First-principles data

According to HISS, an O vacancy with added SH near the interface of amorphous Al2O3 on amorphous InGaZnO4 (0.6 Å into the amorphous Al2O3 from interface 1) (remark: one site in one model; a lower structure may be missing; the passivant doesn't stay bonded at the defect; the defect moves or rebonds away from this site; includes a wider rearrangement of the stack; its depth differs with its charge; not checked against measurements) has a binding energy E_B relative to the SH radical in vacuum (electron chemical potential at the VBM of amorphous InGaZnO4, positive means bound) of 5.54 eV.

At the HSE06 hybrid DFT level, an As dangling bond (backed by one Al, one Ga and one In) with added SH near the interface of Al2O3 on As-terminated In0.5Ga0.5As(001) (0.8 Å into the In0.5Ga0.5As from interface 2, the lower As-terminated (001) face of In0.5Ga0.5As against Al2O3) (remark: one site in one model; the site was built around H, so may be tight; a lower structure may be missing; the passivant also bonds to other atoms; includes a wider rearrangement of the stack; a nearby site is lower; a lower state of another sort isn't counted; not checked against measurements) shows a binding energy relative to the gas-phase SH radical (positive when bound), Fermi energy at the CBM of In0.5Ga0.5As of 1.73 eV.

At the HSE06 hybrid DFT level, a SH-treated Ga dangling bond (N3 back-bonded) near the Si3N4/GaN interface on the polar faces (0.6 Å into the GaN from interface 1, the Ga face, (0001), of GaN against Si3N4) (remark: one site in one model; the site was built around H, so may be tight; a lower structure may be missing; not checked against measurements) shows an energy released on binding a free SH radical (positive if bound), charge 0 throughout of 1.33 eV, a binding energy relative to an isolated SH radical (positive if bound), E_F at the middle of the GaN gap of 0.37 eV and a binding energy relative to the gas-phase SH radical (positive when bound), Fermi energy at the CBM of GaN of 1.23 eV.